Simulation summary

Task: estimate the r2SCAN+rVV10 on rev-vdW-DF2 geometries result for single Cs atom on S-deficient freestanding monolayer 1H-NbS₂, one S atom removed from the top surface (remark: not checked against measurements; noisy, as this method makes the sheet falsely magnetic).
Answer: energy barrier for penetration through the sheet from above, measured from the landing site 8.23 eV and energy barrier for penetration through the sheet from below, measured from the landing site 8.21 eV

Task: estimate the PBE0-D3(BJ)/SMD//B3LYP-D4 result for aqueous-phase Si–N bond breaking by HCl in silicon nitride modeled by the Si(NHSiH₃)₂(OH)-NHSiH₃ cluster (3 further explicit waters, etchant at 1 mol/L, its parts already together, associative path) (remark: this method missed its lab check; the change with temperature is unreliable; ωB97M-V's Si-N barriers are far below those from measured etch rates).
Answer: log₁₀(k_TST/s⁻¹) per bond (80 °C, [preassociated etchant] = 1 M) 3.7

Q: What does r2SCAN give for a Fe atom occupying a Ni lattice site in nickel monosilicide (NiSi) (Pnma) (remark: not checked against measurements)?
A: The E_sol(Fe), μ_Fe = E_bulk(Fe), μ_Ni = E_bulk(Ni) is 0.55 eV.

Q: What does r2SCAN with half a core hole give for an O atom (neighbours Zn at 1.90 Å (which has 3 O), Zn at 1.96 Å (4 O), In at 2.15 Å (6 O), In at 2.35 Å (6 O)) in amorphous-phase InGaZnO₄ (defect-free, quenched sample 8, 1 eV broadening, energy scale calibrated to ZnO's measured peak) (remark: not checked against measurements; a learned potential made the glass)?
A: The peak absorption cross section at the oxygen K edge (1st peak out of 4) is 1.11 Mb, the O K-edge absorption cross section at the 2nd of 4 peaks is 0.93 Mb, the O K-edge absorption cross section at the 3rd of 4 peaks is 0.66 Mb and the peak absorption cross section σ_peak at the oxygen K edge (4th peak out of 4) is 0.44 Mb.

Q: What does PBE0-D3(BJ)//ωB97X-D3(BJ) give for the gas-phase dissociative ionization e⁻ + TeH(vinyl) → TeH + C2H3⁺ + 2 e⁻ (remark: not checked against measurements)?
A: The thermodynamic energy threshold E_thr at 0 K is 11.27 eV.

Task: estimate the rev-vdW-DF2 result for gaseous Ga(C11H24N3)3 (C11H24N3 has SMILES CCN(CC)C(=NC(C)C)[N-]C(C)C) (from the crystal with space group C2/c, 2 formula units per primitive cell, hypothetical packing copied from the In analogue).
Answer: total dipole moment 0.04 D and average Ga-N bond distance 2.114 Å

Task: estimate the PBEsol ΔSCF on HSE06 geometries result for an O atom (bonded to 1 H at 1.01 Å, 1 Zn at 2.02 Å and 2 In at 2.12 to 2.41 Å; bonded to the added H; 6.6 Å into the amorphous In3GaZn2O8 from the interface) at Sn on In's site with added H (charge +2; 7.1 Å into the amorphous In3GaZn2O8 from the interface) in a stack of amorphous Al₂O₃ film on amorphous In₃GaZn₂O₈ (remark: atoms' shifts narrowly missed their lab check; one small model of the interface).
Answer: O 1s core-level shift with respect to the mean binding energy in the interior of a-In₃GaZn₂O₈ without the defect 1.72 eV, initial-state term of the O 1s XPS chemical shift, measured from the mean peak position within the amorphous In₃GaZn₂O₈ layer of the model without the defect 1.19 eV and O 1s final-state shift, referenced to the mean peak position in the interior of the pristine amorphous In₃GaZn₂O₈ 0.53 eV

Q: What does harmonic transition-state theory on r2SCAN+rVV10//rev-vdW-DF2 give for C–O bond scission of adsorbed CO to C* and O* on Mo(111) (remark: the same calculation in rev-vdW-DF2 missed its lab check on barriers)?
A: The log10(k_1/s⁻¹), forward step, T = 200 °C is 6.3, the log10(k_1/s⁻¹), forward step, T = 300 °C is 7.4, the log10(k_1/s⁻¹), forward step, T = 400 °C is 8.2, the log10 of the site-normalized backward rate constant in s⁻¹ at unit coverages, 300 °C is -1.0 and the reactive sticking coefficient at 300 °C (log10) is 0.0.

Q: What does LAK give for CsHgBr3 (Pm-3m) (r2SCAN structure) (remark: without dispersion, so weakly bound layers or chains may lie too far apart; its Fermi surface is small, so slight doping could change this greatly)?
A: The ⟨v_F⟩ is 4.77 ×10⁵ m/s.

Q: What does PBEsol at r2SCAN's lattice give for O on C's site next to interstitial H in 4H-SiC (P63mc) (4H polytype, charge -1, C1 symmetry, local vibrational mode: the 3rd highest of 4, a bend or wag of H across its bonds to Si and Si)?
A: The wave number within the harmonic approximation is 1188 cm^-1.

Task: estimate the CCSD(T)//PBE0-D3(BJ) result for the gas-phase reaction SiMe3(NEt2) + H2O → SiMe3(OH) + HNEt2 (remark: not checked against measurements; the barrier from the reactants' complex may be much higher).
Answer: apparent enthalpy barrier of the single step at 298 K, relative to infinitely separated reactants 86.9 kJ mol⁻¹

Q: What does r2SCAN+rVV10 on rescaled r2SCAN geometries give for Cl trapped at a vacancy of Sc in scandium trialuminide (Al₃Sc) (Pm3̄m) (Cl next to 12 Al, including the vacancy's formation, Cl taken from HCl with release of H2, removed Sc referred to the pure element) (remark: not checked against measurements)?
A: The solution energy E_sol excluding zero-point energy is 4.11 eV and the dissolution energy with r2SCAN zero-point correction is 4.09 eV.

Task: estimate the r2SCAN + Boltzmann transport with a constant mean free path result for CrB-type ZrAl (Cmcm) (r2SCAN structure, axes a < c < b) (remark: this method missed its lab check; so anisotropic that a polycrystal's value can lie far from the mean).
Answer: ordinary R_H at 295 K (H ∥ a, low-field limit, negative if electron-like) 12.2 ×10⁻¹⁰ m³/C, 295 K ordinary Hall coeff. (low field, B along b, − for electrons, + for holes) 1.28 ×10⁻¹⁰ m³/C, low-field ordinary Hall coefficient R_H at 295 K for B ∥ c 1.34 ×10⁻¹⁰ m³/C and ordinary R_H at 295 K (low-field limit, directional average, negative if electron-like) 4.93 ×10⁻¹⁰ m³/C

Task: estimate the r2SCAN with semicore states result for an O atom (bonded to 3 In at 2.03 to 2.07 Å) (the higher in coupling of 2 such) in amorphous-phase In₂O₃ (defect-free, quenched sample 2) (remark: such values missed their lab check; a learned potential made the glass).
Answer: C_Q(¹⁷O) 6.14 MHz

Q: What does RPBE on rescaled r2SCAN geometries give for an extra C atom in amorphous TaN (mean over cells, without zero-point energy) (remark: not checked against measurements; a most stable site has a host atom moved to another place, and a lower one may have been missed; leaves out a cell with no converged saddle; for H in metallic glasses such barriers are mostly above the measured ones; a learned potential made the glass)?
A: The diffusion energy barrier is 3.55 eV.

Q: What does rev-vdW-DF2 give for the reaction Hacac* → acac* + H* on Al/Rh-terminated RhAl(110) (Hacac: acetylacetone (enol), acac: acetylacetonate)?
A: The TS O···H distance (bond cleavage) is 1.24 Å, the magnitude of the imaginary frequency at the transition state in the rigid-slab approximation is 1164 cm^-1, the Q_ads^TS (Bader, net) is -1.12 e and the zero-point energy contribution to the forward activation barrier is -0.17 eV.

Task: estimate the RPBE//rev-vdW-DF2 result for cyclo[CCHCHCHCH] adsorbed on Rh(111) precovered with 3.0 I per nm² (1.01 nm² cell) (remark: the same calculation in rev-vdW-DF2 missed its lab check on clean surfaces).
Answer: formation energy relative to CH₄(g) and H₂(g) 6.95 eV and E_ads − E_ads(clean surface), positive if weaker 0.29 eV

Q: What does r2SCAN+rVV10 give for CO adsorbed on Ru(0001), with a full layer of H in fcc hollows (coverage 0.99 per nm², intact)?
A: The net charge of the adsorbed species by Bader partitioning is -0.13 e and the work function change upon adsorption is 0.11 eV.

Task: estimate the PBE0-D3(BJ) on r2SCAN+rVV10 geometries result for the reaction Si-N + CH3OH → Si-OCH3 + H-N of one molecule with one Si-N bond in amorphous Si₄₄N₆₂H₂₆ (a model of SiN:H at 20 at.% H concentration) (at one 1.74 Å bond picked as typical, with the attacked Si bonded to 1 H and 3 N, and the leaving N to 3 Si at angles of 111° and 126° to the bond) (remark: the glass is a bond-switching model; the attacked bond doesn't fully break).
Answer: calculated E_g(Γ) at the transition state 5.82 eV and calculated HOMO–LUMO gap of the product cell at Γ 5.83 eV

Q: What does r2SCAN-D4//ωB97X-D3(BJ) give for the Mo(CO)₂ + Br⁻ channel of DEA to gaseous MoBr(CO)₂ (remark: not checked against measurements; a ground state's spin is unsure)?
A: The thermodynamic energy threshold E_thr at 0 K is 0.42 eV.

Q: What does r2SCAN give for polar orthorhombic (Pca21) Hf0.5Zr0.5O2 with N on 9.38% of the anion sites and compensating vacancies on 4.69% of the O sites (stress-free, one quasi-random Hf16Zr16O55N6 cell, single domain, axis 1 the long one and 3 along the polarization as counted from fluorite) (remark: not checked against measurements; a more distorted form of the stress-free polar phase is lower)?
A: The 33 component of the piezoelectric stress tensor e is -0.71 C m⁻², the 31 component of the piezoelectric stress tensor e is -0.64 C m⁻², the 32 component of the piezoelectric stress tensor e is -0.93 C m⁻², the 15 component of the piezoelectric stress tensor e is -0.03 C m⁻² and the 24 component of the piezoelectric stress tensor e is 0.57 C m⁻².

Task: estimate the r2SCAN ΔSCF result for a N atom occupying a S lattice site neighboring a N atom occupying a S lattice site in 2H-tungsten disulfide (P6₃/mmc) (2H polytype, at the measured lattice, charge 0, atom: S with 3 W at 2.42 to 2.45 Å and 1 N at 2.71 Å, 2.7 Å from the defect) (remark: such values missed their lab check, which had only other elements).
Answer: S 2p XPS chemical shift relative to the defect-free host -0.34 eV, initial-state S 2p binding-energy shift with respect to the pristine crystal -0.25 eV and ΔE_B(S 2p) due to final-state effects (vs. the pristine host) -0.09 eV

Q: What does rev-vdW-DF2 give for Si on Hf's site in free-standing monolayer 1T-HfS2 (remark: not checked against measurements)?
A: The formation energy when neutral (from diamond-structure Si and hcp Hf) is 3.94 eV.

Q: What does PBEsol ΔSCF on r2SCAN geometries give for an O atom (bonded to 2 Ti at 1.92 to 2.09 Å and 1 Zr at 2.03 Å; 2.5 Å from the defect's centre; 1.8 Å into the amorphous ZrO2 from the electrode's outer plane) at interstitial O (1.7 Å into the amorphous ZrO2 from the electrode's outer plane) in a stack of amorphous ZrO2 between TiN(001) electrodes with 5.2 more O per nm² (remark: atoms' shifts narrowly missed their lab check; one small model of the interface; includes a wider rearrangement of the stack; atoms move off their sites; the oxide's binding energies are probably too high)?
A: The XPS binding energy of O 1s with respect to the Fermi level, calibrated to a single experimental line is 529.72 eV.

Q: What does PBE0-D3(BJ)//ωB97X-D3(BJ) give for the gas-phase dissociative electron attachment e⁻ + SnH2Et → SnHEt⁻ + H (remark: not checked against measurements)?
A: The thermodynamic energy threshold E_thr at 0 K is 0.98 eV.

Task: estimate the PBEsol on r2SCAN geometries result for the recoil ejection of NH2 from the surface of rearranged form of α-cristobalite SiO2(101) with NH2 (kick along the outward normal to the group NH2 as a whole, which has 1 N-Si bond to the surface and whose N lies 0.89 Å below the highest atom, 1.63 nm² cell at 0 K) (remark: not checked against measurements).
Answer: frozen-geometry removal energy E_rem of neutral NH₂ 5.57 eV

Task: estimate the r2SCAN result for an O atom (bonded to 1 In and 2 Ga; 3.67 Å from the defect) at an O vacancy (charge 0; the missing O was bonded to 1 In and 2 Ga; nearest metals Ga at 1.6 Å, In at 1.6 Å, Ga at 2.7 Å, Ga at 3.0 Å and In at 3.2 Å) in amorphous In-Ga oxide (In:Ga = 1:1) (remark: such values missed their lab check; a learned potential made the glass).
Answer: C_Q(¹⁷O) 5.16 MHz and electric-field-gradient (EFG) asymmetry η 0.24

Task: estimate the PBEsol + Landauer transport result for the Σ7 (321)[-111] symmetric tilt grain boundary in bcc Ta (remark: the same calculation in r2SCAN missed its lab check).
Answer: specific resistance (resistance × area) 0.651 fΩ m², ⟨R⟩, average electron reflection probability 53.5 % and areal Landauer conductance 0.8217 ×10¹⁵ S/m²

Q: What does rev-vdW-DF2 give for RhCp(CO) adsorbed on Si-terminated MnP-type RhSi(011) (axes b < a < c)?
A: The net charge of the adsorbed species by Bader analysis is -0.25 e, the ΔWF on adsorption, 1.58 nm² per adsorbate is -0.58 eV and the harmonic ν_max of the adsorbate is 3159 cm^-1.

Task: estimate the one-shot HSE06 on r2SCAN+rVV10 orbitals and geometries result for an isolated slab with 6 metal-atom layers built from bulk ferroelectric Pca21 ZrO₂ in the (001) orientation (polar axis c, 1×2 cell, with 1 × (F⁻ added on the positive face and O replaced by F on the negative face) per 53 Å² cell) (remark: not checked against measurements; includes the effect of the field from its faces' net charge).
Answer: slab excess energy over the bulk crystal and isolated HF and H₂O at 0 K, divided by the combined area of both faces 1.224 J/m² and relative energy ΔE with the bulk m-phase (P21/c) and isolated HF and H₂O at 0 K as reference states 402.3 meV per cation

Q: What does ωB97M-V//r2SCAN+rVV10 give for tricarbonyl(1,3-cyclohexadiene)ruthenium adsorbed on amorphous Al2O3 with 7.2 OH per nm² (coverage 0.90 per nm², intact) (remark: not checked against measurements; one small patch, and a learned potential made the glass; the surface is metastable, as it has a lower form)?
A: The binding energy to the surface (negative if bound) is -0.97 eV.

Task: estimate the harmonic transition-state theory on r2SCAN+rVV10//rev-vdW-DF2 result for the formation of C5H5* and SiH₃* from cyclo[CH(SiH₃)CHCHCHCH]* on PtSi(011) with Si termination (lattice constants b < a < c) (remark: the same calculation in rev-vdW-DF2 missed its lab check on barriers).
Answer: log10(k_1/s⁻¹), forward step, T = 200 °C -4.1, log10(k_1/s⁻¹), forward step, T = 300 °C -1.0, log10(k_1/s⁻¹), forward step, T = 400 °C 1.2, log10 of the site-normalized backward rate constant in s⁻¹ at unit coverages, 300 °C -3.4 and reactive sticking coefficient at 300 °C (log10) 0.0